DFT results

DFT (r2SCAN) predicts that Ba₅Pb₃Cl [C2/m] has a partial DOS of Ba 5d states at EF per eV and Ba atom of 0.079, a partial DOS of Pb 6s states at EF per eV and Pb atom of 0.010, a partial DOS of Pb 6p states at EF per eV and Pb atom of 0.15 and a partial DOS of Cl 3p states at EF per eV and Cl atom of 0.003.

DFT (r2SCAN) gives V₂NiP₃ [C2/m] a partial DOS of V 3d states at EF per eV and V atom of 0.79, a partial DOS of Ni 3d states at EF per eV and Ni atom of 0.42 and a partial DOS of P 3p states at EF per eV and P atom of 0.12.

DFT (r2SCAN) gives Au₄ZnBi [P4/mmm] a partial DOS of Au 5d states at EF per eV and Au atom of 0.070, a partial DOS of Zn 3d states at EF per eV and Zn atom of 0.007, a partial DOS of Bi 6s states at EF per eV and Bi atom of 0.017 and a partial DOS of Bi 6p states at EF per eV and Bi atom of 0.48.

DFT (r2SCAN) predicts that La₃Ce₂PuN₆ [C2/m] has a partial DOS of La 5d states at EF per eV and La atom of 0.40, a partial DOS of La 4f states at EF per eV and La atom of 0.045, a partial DOS of Ce 5d states at EF per eV and Ce atom of 0.20, a partial DOS of Ce 4f states at EF per eV and Ce atom of 1.58, a partial DOS of Pu 6d states at EF per eV and Pu atom of 0.17 and a partial DOS of Pu 5f states at EF per eV and Pu atom of 1.31.

r2SCAN+rVV10 predicts that La3Mg2Sb6 [C2/m] has a partial DOS of La 5d states at EF per eV and La atom of 0.12, a partial DOS of La 4f states at EF per eV and La atom of 0.040, a partial DOS of Sb 5s states at EF per eV and Sb atom of 0.014 and a partial DOS of Sb 5p states at EF per eV and Sb atom of 0.13.

DFT (r2SCAN) predicts that ZrNbW₄ [F4̄3m] has a partial DOS of Zr 4d states at EF per eV and Zr atom of 0.36, a partial DOS of Nb 4d states at EF per eV and Nb atom of 0.42 and a partial DOS of W 5d states at EF per eV and W atom of 0.37.

DFT (r2SCAN) gives Sc₂MnIn [P4/mmm] a partial DOS of Sc 3d states at EF per eV and Sc atom of 0.86, a partial DOS of Mn 3d states at EF per eV and Mn atom of 0.87, a partial DOS of In 5s states at EF per eV and In atom of 0.022 and a partial DOS of In 5p states at EF per eV and In atom of 0.31.

DFT (r2SCAN) gives RbCoOsP₂ [I4̄m2] a partial DOS of Co 3d states at EF per eV and Co atom of 0.66, a partial DOS of Os 5d states at EF per eV and Os atom of 0.37 and a partial DOS of P 3p states at EF per eV and P atom of 0.20.

DFT (r2SCAN) gives LaPt₂ZnGa [I4̄m2] a partial DOS of La 5d states at EF per eV and La atom of 0.68, a partial DOS of La 4f states at EF per eV and La atom of 0.12, a partial DOS of Pt 5d states at EF per eV and Pt atom of 0.24, a partial DOS of Zn 3d states at EF per eV and Zn atom of 0.009, a partial DOS of Ga 4s states at EF per eV and Ga atom of 0.089 and a partial DOS of Ga 4p states at EF per eV and Ga atom of 0.61.

DFT (r2SCAN) predicts that Y₁₀Ga₃Te₃ [P6̄2m] has a partial DOS of Y 4d states at EF per eV and Y atom of 0.82, a partial DOS of Ga 4s states at EF per eV and Ga atom of 0.006, a partial DOS of Ga 4p states at EF per eV and Ga atom of 0.13, a partial DOS of Te 5s states at EF per eV and Te atom of 0.007 and a partial DOS of Te 5p states at EF per eV and Te atom of 0.054.

DFT (r2SCAN) predicts that Co5Zn2AlB2 [P4/mbm] has a partial DOS of Co 3d states at EF per eV and Co atom of 0.59, a partial DOS of Zn 3d states at EF per eV and Zn atom of 0.015, a partial DOS of Al 3p states at EF per eV and Al atom of 0.17 and a partial DOS of B 2p states at EF per eV and B atom of 0.14.

DFT (r2SCAN) predicts that BaLa₃In₂ [Pm] has a partial DOS of Ba 5d states at EF per eV and Ba atom of 0.32, a partial DOS of La 5d states at EF per eV and La atom of 0.68, a partial DOS of La 4f states at EF per eV and La atom of 0.072, a partial DOS of In 5s states at EF per eV and In atom of 0.013 and a partial DOS of In 5p states at EF per eV and In atom of 0.34.